Simulation summary

Q: What does r2SCAN+rVV10 give for polar Pca2₁ HfO2 with anion-site N at 3.12% and charge-compensating O vacancies at 1.56% of the O sites ((001) film at -2% biaxial strain, Hf32O61N2 cell)?
A: The mean Bader charge of Hf is 2.71 e, the mean Bader charge of O is -1.36 e and the mean Bader charge of N is -1.73 e.

Task: estimate the r2SCAN+rVV10 result for tetragonal (P42/nmc) Hf0.5Zr0.5O2 with N on 3.12% of the anion sites and compensating vacancies on 1.56% of the O sites (clamped to the polar phase's (111) plane at -2% biaxial strain, in its own lowest orientation, one quasi-random Hf16Zr16O61N2 cell).
Answer: mean Bader charge of Hf 2.72 e, mean Bader charge of Zr 2.68 e, mean Bader charge of O -1.36 e and mean Bader charge of N -1.76 e